Calculated properties

harmonic transition-state theory on RPBE//rev-vdW-DF2 run on reaction of adsorbed NH with adsorbed O to form adsorbed OH and adsorbed N on rhodium (111) finished: log10 of the forward rate constant in s⁻¹ at 200 °C, per site at unit coverages = -2.2, log10 of the forward rate constant in s⁻¹ at 300 °C, per site at unit coverages = 0.6, log10 of the forward rate constant in s⁻¹ at 400 °C, per site at unit coverages = 2.5, lg(k_rev/s⁻¹) at 300 °C, site-normalised, unit coverages = 3.6
r2SCAN+rVV10 run on SiH4 adsorbed on fluorinated anatase TiO2(001), with 4.7 terminal F per nm², coverage 0.78 per nm², intact (remark: the real surface's reconstruction is left out) finished: distortion energy of the surface on adsorption = 0.00 eV, ΔE_def of the adsorbate = 0.00 eV, interaction energy of adsorbate and substrate frozen in their adsorbed geometries = -0.24 eV, nonlocal dispersion component of E_ads = -0.14 eV, change in vibrational zero-point energy (ZPE) due to adsorption = 0.04 eV, highest harmonic vibrational frequency of the adsorbate = 2256 cm^-1
DD-PBE0 run on H interstitial in amorphous In-Ga-Zn-O (In:Ga:Zn = 2:3:1), mean over sites (remark: a learned potential made the glass; not checked against measurements) finished: charge transition level ε(+1/-1) below the CBM with the -1 state restricted to the hydride = -0.41 eV
rev-vdW-DF2 run on Si(100)-(2×1)-H phase with all dimers doubly occupied as H–Si–Si–H, band of the Si-H stretch of SiH bonded to three Si (3 modes per cell) at the reacting site before the step Si-H* + Si(nPr)Cl3 → Si-Si(nPr)Cl2* + HCl, 1.2 nm² cell finished: mean harmonic wavenumber weighted by IR intensity = 2083 cm^-1
r2SCAN on r2SCAN+rVV10 geometries run on Si-terminated bare CoSi2(111) surface (outermost trilayer Si-Co-Si), reacted Co(CO)3(NO) (split into C2CoNO3 (on Co and Si) and CO (on Co)), coverage 0.91 per nm² (remark: other products may be lower) finished: work function with the adsorbate present = 5.23 eV
harmonic transition-state theory on RPBE//rev-vdW-DF2 run on the reaction Ni(CO)* → Ni* + CO* on Al/Ni-terminated NiAl(110) finished: log10(k_1/s⁻¹), forward step, T = 200 °C = 3.2, log10(k_1/s⁻¹), forward step, T = 300 °C = 4.8, log10(k_1/s⁻¹), forward step, T = 400 °C = 5.9, lg(k_rev/s⁻¹) at 300 °C, site-normalised, unit coverages = 9.9
hybrid DFT (HSE06) run on cubic diindium trioxide, lead substitutional on indium (Pb_In), in its lowest form at each charge (remark: not checked against measurements) finished: change in charged-state formation energy at E_F = VBM, q = +1, hydrostatic ΔV/V = -1.5% = 45 meV, change in charged-state formation energy at E_F = VBM, q = +1, hydrostatic ΔV/V = +1.5% = -43 meV, ΔE_f at -2% biaxial strain in the (001) plane, lowest-energy defect orientation, q = +1, E_F = E_VBM = 95 meV, ΔE_f at +2% biaxial strain in the (001) plane, lowest-energy defect orientation, q = +1, E_F = E_VBM = -30 meV, ΔE_form (-1% strain, uniaxial stress ∥ [110], q = +1, E_F at VBM, most stable orientation) = 10 meV, ΔE_form (+1% strain, uniaxial stress ∥ [110], q = +1, E_F at VBM, most stable orientation) = -13 meV
DFT (r2SCAN) run on zinc-blende ZnSe, carbon substitutional on selenium (C_Se) finished: nearest-neighbour C–Zn distance, charge state 0 = 2.00 Å, C displacement from the ideal lattice site, charge state 0 = 0.03 Å, nearest-neighbour C–Zn distance, charge state -1 = 1.97 Å, C displacement from the ideal lattice site, charge state -1 = 0.06 Å
r2SCAN on r2SCAN+rVV10 geometries run on bare C54-TiSi2(001), O atom (bonded to Mo, and to Ti of the surface) of intact adsorbed MoO2Cl2, coverage 0.64 per nm² (remark: the thin slab distorts; the surface is metastable, as it has a lower form; partly dissociated, with a bond stretched by over 18%; at best metastable, as a reacted form is lower) finished: ground-state q_Bader(O) = -1.02 e, O Bader charge (core-hole state, incl. hole charge) = -0.71 e, adsorbate Bader electron gain in the core-hole state (overstates charge transfer) = 0.83
r2SCAN+rVV10 run on Si52N56H16 supercell representing Si-rich amorphous SiN:H with 13 at% H, reaction Si-N + HF → Si-F + H-N of one molecule with one Si-N bond, at one 1.75 Å bond picked as typical, with the attacked Si bonded to 1 H and 3 N, and the leaving N to 3 Si at angles of 108° and 125° to the bond, in the product (remark: the glass is a bond-switching model; the attacked bond doesn't fully break) finished: Bader effective charge of the Si being attacked = 3.07 e, AIM charge on the departing nitrogen atom = -2.04 e, atoms-in-molecules (AIM) net charge of the molecule's fluorine = -0.88 e, partial charge (Bader) on the transferred H = 0.47 e
DFT (r2SCAN) run on 4H-SiC (space group P6₃mc) with 0.781% of the Si atoms replaced by Sb (3.8×10²⁰ cm⁻³), periodic array of neutral dopants, site beside 4 C (hexagonal), at the undoped r2SCAN lattice, site symmetry 3m, no spin-orbit coupling (remark: not checked against measurements; another form is close in energy, and other methods may prefer it) finished: Fermi energy measured from the bottom of the conduction band = 0.210 eV
r2SCAN+rVV10 on rescaled rev-vdW-DF2 geometries run on substitutional B at the Pt site 1.0 Å below the Si-terminated PtSi(011) surface, axes b < a < c (remark: the same calculation in rev-vdW-DF2 missed its lab check on pure metals; a host atom moved far off its site) finished: energy change on replacing one platinum atom with boron drawn from gaseous BH3 less 3/2 H2, the removed atom going to solid platinum = 1.51 eV, segregation energy E_seg with respect to the same type of site at a depth of 4.0 Å (negative if this site is favoured) = -0.12 eV